At the PBEsol level, Zr substituting for Ta (next to 6 Nb, 6 Ta and 2 W) in Ta5Nb5W2 [C2/m] (1 in 15) shows a density of states within about 0.4 eV of the Fermi energy of 1.135 states/eV per atom. At the PBEsol level, SrPdAgAs₂ (100) [P4/nmm] (6.6 Å film) shows an E_vac − E_F of 4.19 eV. At the MS1 level, Zr₄RuAlC₂ [P-6m2] shows a density of states within about 0.4 eV of the Fermi energy of 0.522 states/eV per atom. At the HSE06 level, Mg₂ZrRh [I4/mmm] shows a density of states within about 0.2 eV of the Fermi energy of 0.418 states/eV per atom. According to LDA, a chlorine dopant on a sulfur site in Ag₃VSSe₃ [R3m] (1 in 4) has a cell spin magnetic moment of 1 μB and a largest on-site spin moment of 0.966 μB. At the r²SCAN+rVV10 level, the (001) surface of CrAl8 [I4/mmm] (7.8 Å film) shows a specific surface energy of 1.37 J m⁻². At the PBEsol level, InAl4N2P3 [R3m] shows a formation energy per atom of -0.49 eV/atom. According to HSE06, a neutral niobium-on-tantalum antisite (site 4 of 4) in Ta₈Nb₅ [P-1] (26-atom cell) has a density of states within about 0.4 eV of the Fermi energy of 1.077 states/eV per atom. At the HSE06 level, As substituting for C (site 6 of 6) in GeSi3C3Sn [P1] (1 in 12) shows a density of states within about 0.4 eV of the Fermi energy of 0.105 states/eV per atom. At the MS-B86bl level, the neutral xenon interstitial in NiAu₂Sb₆ [P-31m] (27-atom cell) shows a density of states within about 0.4 eV of the Fermi energy of 0.434 states/eV per atom. According to HSE06, a free-standing 2D crystal of CoCl₃ [P-31m] (3 layers) has a theoretical band gap of 3.42 eV. According to HSE06, SrSnTeO₆ [P312] has a theoretical widest DOS gap near the Fermi level E_F of 4.566 eV and a theoretical electronic gap between occupied and empty levels of 4.566 eV. At the r2SCAN level, a neutral nitrogen-site vacancy (next to 3 Cr and 3 W) in W₂MoCrN₄ [P-6m2] (32-atom cell) shows a density of states within about 0.4 eV of the Fermi energy of 0.432 states/eV per atom. At the r2SCAN level, CoPt2Pd [P4/mmm] shows an a-axis length of 2.717 Å and a cell length c of 7.700 Å. At the HSE06 level, a zinc dopant on a gallium site in RbGaH₂ [Pnma] (1 in 16) shows a theoretical widest DOS gap near the Fermi level E_F of 1.588 eV and a theoretical electronic gap between occupied and empty levels of 0.000 eV. At the HSE06 level, a strontium dopant on an indium site in φ-AgIn₂ (1 in 16) shows a substitutional energy of -1.15 eV.